DFT results

When Ru at the Σ9 (114)[1-10] symmetric tilt grain boundary in bcc Mo (substituting for Mo, 1.19 solute atoms per nm²) is calculated with DFT (r2SCAN), the shortest Ru-Mo distance is 2.49 Å, the Bader charge of the Ru solute is -1.05 e and the expansion normal to the boundary, relative to the clean one is -0.04 Å.